Simulation summary

## Sn$_{2}$AgLa$_{8}$ (space group C2/m, No. 12)
r²SCAN results
DOS at the Fermi level: 1.04 per eV per atom

## Al$_{10}$Si$_{2}$O$_{19}$ (space group Pm, No. 6)
r²SCAN results
m$_{e}$*: 0.74 m₀

## NaCa4F10 (space group C2/m)
r2SCAN shifted to the HSE06 gap results
index of refraction along b at a wavelength of 589 nm: 1.44
refractive index at 589 nm at 43° to the c axis: 1.45
index of refraction at 38° to the a-axis for a wavelength of 589 nm: 2.07

## Al$_{3}$RuCo$_{2}$ (space group P4/mmm, No. 123)
r²SCAN results
interband imaginary permittivity ε″ at 0.5 eV: 48
interband imaginary permittivity ε″ at 0.75 eV: 33
interband imaginary permittivity ε″ at 1 eV: 26
interband imaginary permittivity ε″ at 1.25 eV: 21
interband imaginary permittivity ε″ at 1.5 eV: 17
interband imaginary permittivity ε″ at 2 eV: 15